DFT-HSE06 run on Dy2O3 [Ia-3], K on Dy's site, on the 8a site with 6 O neighbours at a mean 2.28 Å finished: nearest-neighbor K-O distance (charge state 0) = 2.51 Å, off-center displacement of K (charge state 0) = 0.07 Å, nearest-neighbor K-O distance (charge state -1) = 2.54 Å, off-center displacement of K (charge state -1) = 0.02 Å, nearest-neighbor K-O distance (charge state -2) = 2.55 Å, off-center displacement of K (charge state -2) = 0.00 Å
DD-RSH-CAM run on MgAl₂O₄ spinel, Mg-site K (KMg) finished: nearest-neighbor K-O distance (charge state 0) = 2.13 Å, off-center displacement of K (charge state 0) = 0.12 Å, nearest-neighbor K-O distance (charge state -1) = 2.20 Å, off-center displacement of K (charge state -1) = 0.01 Å